First-principles data

When RbSnInBr<sub>2</sub>Cl<sub>4</sub> in C2, #5 is calculated with PET-MAD-S 1.6 (machine-learned potential) (remark: doubtful: it relaxed to a cell whose proportions differ from the given one's by over 8%), the maximum zone-centre vibrational frequency of the computational cell is 243.5 cm⁻¹ and the enthalpy of mixing ΔH<sub>mix</sub> from the P312 end members RbSnInCl<sub>6</sub> and RbSnInBr<sub>6</sub> is -5.237 meV atom⁻¹.